Simulation summary

PtLiAgH₂ (space group C2/c); LDA; formation energy per atom -0.31 eV atom⁻¹
TaNbP2 (space group Imm2); rSCAN (remark: doubtful: it includes the strain energy of another functional's geometry); formation energy per atom -1.08 eV atom⁻¹